Computed values

According to RPBE, Ag diffusion along the Σ3(111)[11̄0] symmetric tilt GB in bcc Mo (remark: the same calculation in r2SCAN missed its lab check) has a segregation energy relative to the most stable site in bulk Mo (negative = favourable) of -1.21 eV.